Calculated properties

Calculations on a Zn atom (bonded to 4 O; 2.91 Å from the defect) (the lower in coupling of 2 such) at an O vacancy holding one H (charge -1; as H on metal; the missing O was bonded to 2 In and 1 Zn; nearest metals Zn at 1.4 Å, Ga at 1.5 Å, In at 2.4 Å, Zn at 2.9 Å and Zn at 3.5 Å) in melt-quenched amorphous InGaZnO$_{4}$ (quench rate 3 K/ps) with HSE06 on r2SCAN geometries (remark: such values missed their lab check; a learned potential made the glass; metals trap two of the electrons, and in HSE06 such forms are almost never as stable as charge +1) yield a C_Q(⁶⁷Zn) of 28.0 MHz. Calculations on CoI$_{2}$* on Si-terminated CoSi$_{2}$(111) with r2SCAN+rVV10//rev-vdW-DF2 (remark: the same calculation in rev-vdW-DF2 missed its lab check on binding energies) yield a harmonic-oscillator adsorption free energy at 10 Pa, 200 °C of -2.11 eV, a harmonic-oscillator adsorption free energy at 10 Pa, 300 °C of -1.83 eV and a harmonic-oscillator adsorption free energy at 10 Pa, 400 °C of -1.56 eV. Calculations on V grown pseudomorphically on Ir(110) (1 monolayer) with r2SCAN+rVV10 yield a surface work function of 3.69 eV, a nearest-neighbor distance from the first layer to substrate Ir of 2.51 Å, a Bader partial charge per atom in the first layer of 1.01 e, a layer-resolved Hirshfeld spin moment per atom of the top layer, absolute value of 1.61 μB and a top-layer d-band center, ε$_{d}$ − E$_{F}$ of 0.31 eV. Calculations on the reaction O-H* + ZrCp(NMe2)3 → O-Zr(C5H5)(NMe2)2* + HNMe2 (first ligand exchange) on hydroxylated α-Al2O3(0001), with 15.3 bridging OH per nm² (1.37 nm² cell) with RPBE//r2SCAN+rVV10 (remark: not checked against measurements) yield a binding energy before reaction (negative if bound) of 0.78 eV, a reaction energy from separated reactants to separated products of 0.82 eV, a reaction energy for the lowest-energy site found, between separated reactants and separated products of 0.82 eV and a reaction energy excluding product desorption (separated reactants to adsorbed products) of 2.21 eV. With RPBE on rescaled r2SCAN geometries, we obtain for interstitial phosphorus in Al$_{3}$Sc (space group Pm-3m, cubic) (under 1 bar of P2, if no compound forms) (remark: not checked against measurements) a log10 of the phosphorus solubility (atoms per host atom) at 100 °C of -20.4, a log10 of the phosphorus solubility (atoms per host atom) at 400 °C of -13.2 and a log10 of the phosphorus solubility (atoms per host atom) at 800 °C of -9.9. Calculations on host-network oxygen near the interface of a-In$_{2}$O$_{3}$ covered by a-HfO$_{2}$ (5.5 Å into the amorphous HfO2 from interface 2, total charge +1, reaction: O-H → H on another O, sought towards the channel's middle) with HISS (remark: one path at one site in one model; not checked against measurements) yield an activation energy of the reverse reaction of 0.15 eV. Calculations on the anation of aqueous [AuBr(H$_{2}$O)$_{3}$]²⁺ by Br⁻ yielding [AuBr$_{2}$(H$_{2}$O)$_{2}$]⁺ + H$_{2}$O with PBE0-D3(BJ)/SMD//B3LYP-D4 with 12 explicit outer waters (remark: the same calculation in ωB97M-V/SMD missed its lab check; the method's mean absolute error on like measurements is 2.2 log units) yield a log10 of the stability constant at 25 °C of 7.6. With scalar-relativistic r2SCAN, we obtain for the Cr–Bi pair (neutral atoms, isolated) (lowest electronic state found, classical scattering by the repulsive part of the potential, Cr striking Bi at rest, by laboratory energy) (remark: not checked against measurements) a nuclear stopping cross-section ε$_{n}$ at an incident energy of 125 eV of 200 eV Å², a nuclear stopping cross-section ε$_{n}$ at an incident energy of 375 eV of 370 eV Å², a nuclear stopping cross-section ε$_{n}$ at an incident energy of 1249 eV of 665 eV Å² and a nuclear stopping cross-section ε$_{n}$ at an incident energy of 3746 eV of 1080 eV Å². With r2SCAN+rVV10//rev-vdW-DF2, we obtain for SiClN(C(CH$_{3}$)(NCH$_{3}$))(CH$_{3}$)_ad → Me-amd_ad + SiCl_ad at the (100) surface of Ni$_{2}$Si (δ phase, Ni-terminated, b < a < c) (Me-amd: N,N'-dimethylacetamidinate) (remark: not checked against measurements) a reaction energy with each species adsorbed separately of 0.44 eV. With HISS, we obtain for oxygen-site arsenic in baddeleyite-type HfO$_{2}$ (on the O site with 3 Hf neighbours at a mean 2.08 Å, net spin 0 μB at charge +3 and 1 μB at charge +2, in a metastable form at charge +3) (remark: it has rearranged away from the named sites; one charge is never the lowest (negative U)) a ΔQ (+3/+2) of 5.74 amu^½ Å and a largest atom displacement on changing charge state, +3/+2 of 0.51 Å. With optB88-vdW//rev-vdW-DF2, we obtain for NH$_{2}$* + O* → NH* + OH* on γ-TiAl(110) (Al termination) (remark: not checked against measurements) a reaction energy with each species adsorbed separately of 0.78 eV. Calculations on a free-standing (101) film of 5 cation layers cut from tetragonal (P42/nmc) Hf0.5Zr0.5O2 (indexed on a 3.6 × 3.6 × 5.2 Å cell, Hf and Zr in alternate planes, with 4 × (O replaced by NH) on each face per 45 Å² cell) with r2SCAN+rVV10 (remark: not checked against measurements; sensitive to the arrangement of H) yield a mean bond distance of NH bridging 3 cations on the side with the higher vacuum level of 2.30 Å, an average Bader charge of NH bonded to 3 cations on the surface with the higher vacuum level of -1.25 e, a mean bond distance from O to its 4 nearest-neighbor cations at the surface where the vacuum level is higher of 2.20 Å and a ⟨q$_{Bader}$⟩ of O bound to 4 cations at the higher-E$_{vac}$ surface of -1.35 e.